Computed values

Within r²SCANh, Rb6Si10O23 (space group Amm2) is found to have a net magnetization of 0.00 μ_B/atom.

The (0001) surface of Ca3GaN3 (space group P63/m) was studied in r²SCAN, where its surface energy σ equals 0.67 J/m².